Computed values

When Ba2ZnWO6 in Fm-3m, #225 is calculated with RPBE, the static dielectric constant ε0 is 59.7. Experiment gives it a static permittivity of 28.1 (ceramic, at 8 GHz, sintered at 1340 C).